Computed values

We ran r2SCAN on HSE06 geometries on a Sc–vacancy defect pair (Sc_Ga–V_Ga) in wurtzite GaN (charge -1, spin 1, about Cs symmetry, nucleus: Ga with 4 N at 1.85 to 1.98 Å, 3.31 Å from the atom with the most spin, mean of 2 alike) (remark: the isotropic part lacks core polarization; in a test radical the isotropic part was over 25% off the all-electron value) and found that its ⁶⁹Ga isotropic hyperfine coupling is -9.19 MHz and its axial hyperfine coupling constant b of ⁶⁹Ga (with A∥ = a + 2b) is -0.28 MHz.
When a Ga–Te defect pair (Ga_As–Te_As) in zinc blende GaAs (space group F-43m, cubic) (charge 0, spin 1/2, about Cs symmetry, nucleus: Ga with 3 As at 2.45 to 2.47 Å and 1 Ga at 2.56 Å, 2.56 Å from the atom with the most spin) is calculated with HSE06 (remark: the isotropic part lacks core polarization), the ⁶⁹Ga isotropic hyperfine coupling is 470 MHz and the axial hyperfine coupling constant b of ⁶⁹Ga (with A∥ = a + 2b) is 70.4 MHz.
When a Ca–Ge defect pair (Ca_Ga–Ge_Ga) in beta-Ga2O3 (space group C2/m, monoclinic) (charge +1, spin 1/2, on the Ga site with 4 O at a mean 1.84 Å and the Ga site with 6 O at a mean 2.00 Å, about C1 symmetry, nucleus: Ga with 4 O at 1.81 to 1.91 Å, 1.91 Å from the atom with the most spin) is calculated with HSE06 (remark: the isotropic part lacks core polarization), the ⁶⁹Ga isotropic hyperfine coupling is -73.7 MHz and the axial hyperfine coupling constant b of ⁶⁹Ga (with A∥ = a + 2b) is 1.86 MHz.